compound & symmetry & case & theory & remark & ballistic conductance per unit width G/W [G₀/nm] & ballistic electrical conductance divided by cross-section area [×10¹⁵ S/m²] & ballistic conductance per area normalized to the bulk value & σ/σ_bulk in the constant relaxation time approximation with τ = τ_bulk & ballistic conductance normalised by that of the bare film for the same transport direction \\
\hline
Cu (copper) & Fm-3m, no. 225 & unsupported (110) film with a thickness of 0.76 nm, made, 6 atomic planes, ordered array of 5.5 O adatoms per nm² on the upper surface, at 300 K, current flow in the [001] direction & PBEsol on rescaled r2SCAN geometries & not checked against measurements & 6.21 & 0.637 & 0.570 & 0.277 & 0.601 \\